First-principles data

formula, system, theory, remark, average Bader charge of the cations in cation plane 1 [e], average Bader charge of the cations in cation plane 2 [e], average Bader charge of the cations in cation plane 3 [e], average Bader charge of the cations in cation plane 4 [e], average Bader charge of the cations in cation plane 5 [e], average Bader charge of the cations in cation plane 6 [e]
shorted thin-film capacitor of wurtzite-structured AlN(0001) with O-terminated IrO2(101) as top and bottom electrodes, "8 cation planes thick, rutile IrO2 strained to fit the film, single domain, polarized from bottom to top, with one N vacancy in the outermost layer at the bottom interface, one per 50 Å², neutral cell, planes counted from the interface that the polarization points away from", r2SCAN+rVV10, not checked against measurements; an electrode reconstructed, 2.42, 2.40, 2.40, 2.40, 2.40, 2.40
t-KNbO3(001) (space group P4mm) between Ni-terminated NiAl(001) electrodes in short circuit, "16 cation planes thick, ending in NbO2 below and KO above, CsCl-type NiAl strained to fit the film, abrupt single-domain model, polarized toward the top interface, planes counted from the interface that the polarization points away from", r2SCAN+rVV10, not checked against measurements, 2.58, 0.84, 2.84, 0.83, 2.85, 0.83
(0001)-oriented wurtzite AlN between shorted (111)-oriented platinum electrodes, "8 cation planes thick, fcc Pt strained to fit the film, abrupt single-domain model, with 1 N removed and 1 O added for each outermost cation at its top interface, polarized toward the top interface, planes counted from the interface that the polarization points away from", r2SCAN+rVV10, not checked against measurements; an electrode reconstructed, 2.40, 2.40, 2.40, 2.40, 2.40, 2.40
a shorted capacitor of polar (Pca21) Hf0.5Zr0.5O2 (001) between O-ended RuO2(100) electrodes, "8 cation planes thick, ordered alloy, rutile RuO2 strained to fit the film, abrupt single-domain model, polarization counted from cubic fluorite, with 1/2 O removed for each outermost cation at its top interface, polarized away from the top interface, planes counted from the interface that the polarization points away from", r2SCAN+rVV10, not checked against measurements, 2.61, 2.66, 2.67, 2.67, 2.67, 2.67
a shorted capacitor of wurtzite Ga0.67Sc0.33N (0001) between Ta(110) electrodes, "8 cation planes thick, ordered alloy with zigzag chains of the rarer cation, bcc Ta strained to fit the film, single domain, planes counted from the interface that the polarization points away from", r2SCAN+rVV10, not checked against measurements; the electrode is strained by up to 6.4%; an interface reacted, 0.96, 1.68, 1.70, 1.69, 1.70, 1.70